Calculated properties

Compound	Symmetry	Case	Functional	Remark	Result
ordered PtS0.4Se0.6Te	P3m1	P atom occupying a Te lattice site (PTe) (site 4 of 5), 1 in 15	r2SCAN+D3(BJ)	-	density of states within about 0.4 eV of the Fermi level 0.277 states/eV per atom
NaScP2S6	Fdd2	-	r²SCAN	-	calculated widest gap near the Fermi level 3.002 eV; calculated gap between filled and empty levels 3.002 eV
VPd5Cu4 (101) surface	P4/mmm	11.8 Å film	GGA-PBEsol	-	work function 4.7 eV
ScTl5S4	C2/m	-	r2SCAN+rVV10	-	electron effective mass 0.36 electron masses
V4AlSe8	F-43m	-	PET-OMat-S (machine-learned potential)	-	formation energy -0.8 eV per atom
MnCoPd3Ni3	P4mm	Zn substituting for Ni (next to 2 Co, 2 Mn, 6 Ni and 2 Pd), 1 in 12	r²SCAN	-	spin polarisation near the Fermi level -54.15 %; net spin moment of the cell 34.72 μB; largest spin moment on one atom 3.873 μB
Cd5STe4	Imm2	(100) surface, 9.0 Å film	mBEEF	doubtful: it includes the strain energy of another functional's geometry	surface energy 0.2 J/m²
tetragonal CsAuBr3 perovskite (100) surface	-	11.5 Å film	PET-OMat-S (machine-learned potential)	-	surface energy 0.1 J/m²
VRu3Ge2	P4/mmm	-	r²SCAN	-	formation energy -0.3 eV per atom
Sc2PtPd	P4/mmm	neutral Pd-on-Pt antisite, 32-atom cell, from the pure elements	r²SCAN	-	formation energy 0.8 eV
Ag7Al	Fm-3m	neutral Al vacancy (VAl), 32-atom cell, Al-rich	GGA-PBEsol	doubtful	formation energy 1.5 eV
Sc4Pt3Ga (11-20) surface	R-3m	4.6 Å film	GGA-PBEsol	-	surface energy 1.3 J/m²